## BaSrZrPbO6 [Pmmm]
MACE-MPA-0 (machine-learned potential) results
mean atomic volume: 15.6 Å³/atom